Within r2SCAN + a Boltzmann size-effect model, 4H-metallic silver ((101̄0)-oriented single crystal, current in the (101̄0) plane at 90° to [1̄21̄0], completely diffuse boundary scattering at the surfaces) is found to have a resistivity at 295 K for a film thickness of 5 nm of 8.48 μΩ·cm, a resistivity at 295 K for a film thickness of 10 nm of 5.71 μΩ·cm and a resistivity at 295 K for a film thickness of 20 nm of 4.00 μΩ·cm.
hcp rhenium (grain-boundary-free, perfectly rough surfaces (p = 0), orientationally averaged) was studied in r2SCAN + SOC + a Boltzmann size-effect model (remark: the lattice has imaginary phonons at 295 K in one or more functionals), where its resistivity at 295 K for a film thickness of 5 nm equals 24.0 μΩ·cm, its resistivity at 295 K for a film thickness of 10 nm equals 19.9 μΩ·cm, its resistivity at 295 K for a film thickness of 20 nm equals 17.8 μΩ·cm and its resistivity at 295 K for a film thickness of 50 nm equals 16.6 μΩ·cm.
Within r2SCAN + a Boltzmann size-effect model, Li₂PtGa [F4̄3m] ((110)-oriented single crystal, current in the (110) plane at 90° to [11̄0], completely diffuse boundary scattering at the surfaces) (remark: not checked against measurements; its bulk resistivity comes from a calculation that missed its lab check) is found to have a resistivity at 295 K for a film thickness of 5 nm of 17.6 μΩ·cm, a resistivity at 295 K for a film thickness of 10 nm of 13.2 μΩ·cm and a resistivity at 295 K for a film thickness of 20 nm of 10.8 μΩ·cm.
ScNi₂Si₂ [I4/mmm] (grain-boundary-free, perfectly rough surfaces (p = 0), orientationally averaged) was studied in r2SCAN + a Boltzmann size-effect model (remark: not checked against measurements; its bulk resistivity comes from a calculation that missed its lab check), where its resistivity at 295 K for a film thickness of 5 nm equals 27.5 μΩ·cm, its resistivity at 295 K for a film thickness of 10 nm equals 22.5 μΩ·cm, its resistivity at 295 K for a film thickness of 20 nm equals 19.8 μΩ·cm and its resistivity at 295 K for a film thickness of 50 nm equals 18.3 μΩ·cm.
Within r2SCAN + a Boltzmann size-effect model, φ-AgIn2 [I4/mcm] ((101) top surface, current in that plane and perpendicular to [11-1], single crystal with fully diffuse surfaces) (remark: not checked against measurements; its bulk resistivity comes from a calculation that missed its lab check) is found to have a resistivity at 295 K for a film thickness of 5 nm of 21.3 μΩ·cm, a resistivity at 295 K for a film thickness of 10 nm of 17.1 μΩ·cm and a resistivity at 295 K for a film thickness of 20 nm of 14.9 μΩ·cm.
Within r2SCAN + a Boltzmann size-effect model, alpha-ThSi2-type lanthanum disilicide ((001)-oriented single crystal, current direction [100], completely diffuse boundary scattering at the surfaces) (remark: not checked against measurements; its bulk resistivity comes from a calculation that missed its lab check) is found to have a resistivity at 295 K for a film thickness of 5 nm of 33.8 μΩ·cm, a resistivity at 295 K for a film thickness of 10 nm of 28.1 μΩ·cm and a resistivity at 295 K for a film thickness of 20 nm of 25.0 μΩ·cm.
Within r2SCAN + SOC + a Boltzmann size-effect model, Au₃Cd [Pm3̄m] (grain-boundary-free, perfectly rough surfaces (p = 0), orientationally averaged) (remark: not checked against measurements; its bulk resistivity comes from a calculation that missed its lab check) is found to have a resistivity at 295 K for a film thickness of 5 nm of 16.1 μΩ·cm, a resistivity at 295 K for a film thickness of 10 nm of 12.0 μΩ·cm, a resistivity at 295 K for a film thickness of 20 nm of 9.73 μΩ·cm and a resistivity at 295 K for a film thickness of 50 nm of 8.40 μΩ·cm.
Within r2SCAN + a Boltzmann size-effect model, Ta₂AlC MAX phase ((112̄0)-oriented single crystal, current direction [11̄00], completely diffuse boundary scattering at the surfaces) (remark: not checked against measurements; its bulk resistivity comes from a calculation that missed its lab check) is found to have a resistivity at 295 K for a film thickness of 5 nm of 22.8 μΩ·cm, a resistivity at 295 K for a film thickness of 10 nm of 16.3 μΩ·cm and a resistivity at 295 K for a film thickness of 20 nm of 12.8 μΩ·cm.
LuPdAl [P6̄2m] (grain-boundary-free, perfectly rough surfaces (p = 0), orientationally averaged) was studied in RPBE + a Boltzmann size-effect model (remark: not checked against measurements; its bulk resistivity comes from a calculation that missed its lab check; the phonons aren't converged; the lattice has imaginary phonons at 295 K in one or more functionals), where its resistivity at 295 K for a film thickness of 5 nm equals 48.0 μΩ·cm, its resistivity at 295 K for a film thickness of 10 nm equals 39.7 μΩ·cm, its resistivity at 295 K for a film thickness of 20 nm equals 35.6 μΩ·cm and its resistivity at 295 K for a film thickness of 50 nm equals 33.3 μΩ·cm.
ScCu2 [I4/mmm] ((100) top surface, current along [010], single crystal with fully diffuse surfaces) was studied in r2SCAN + a Boltzmann size-effect model (remark: not checked against measurements; its bulk resistivity comes from a calculation that missed its lab check), where its resistivity at 295 K for a film thickness of 5 nm equals 20.4 μΩ·cm, its resistivity at 295 K for a film thickness of 10 nm equals 16.1 μΩ·cm and its resistivity at 295 K for a film thickness of 20 nm equals 13.9 μΩ·cm.
rutile-type iridium(IV) oxide ((111)-oriented single crystal, current in the (111) plane at 90° to [101̄], completely diffuse boundary scattering at the surfaces) was studied in r2SCAN + a Boltzmann size-effect model (remark: not checked against measurements; its bulk resistivity comes from a calculation that missed its lab check), where its resistivity at 295 K for a film thickness of 5 nm equals 18.4 μΩ·cm, its resistivity at 295 K for a film thickness of 10 nm equals 13.4 μΩ·cm and its resistivity at 295 K for a film thickness of 20 nm equals 10.6 μΩ·cm.
Within r2SCAN + a Boltzmann size-effect model, rock-salt zirconium monophosphide ((110)-oriented single crystal, current direction [11̄0], completely diffuse boundary scattering at the surfaces) (remark: not checked against measurements; its bulk resistivity comes from a calculation that missed its lab check) is found to have a resistivity at 295 K for a film thickness of 5 nm of 41.4 μΩ·cm, a resistivity at 295 K for a film thickness of 10 nm of 34.0 μΩ·cm and a resistivity at 295 K for a film thickness of 20 nm of 30.6 μΩ·cm.